Simulation summary

[r²SCAN (VASP)] gallium arsenide in F-43m, cubic, Tl_Ga at the ISF on the (111) plane, charge 0: Bader charge of Tl (on the site nearest the fault plane) = 0.4 e, shortest Tl-As distance (on the site nearest the fault plane) = 2.643 Å, displacement of Tl off its site (on the site nearest the fault plane) = 0.01 Å, Bader charge of Tl (far from the fault) = 0.4 e, shortest Tl-As distance (far from the fault) = 2.635 Å, displacement of Tl off its site (far from the fault) = 0.00 Å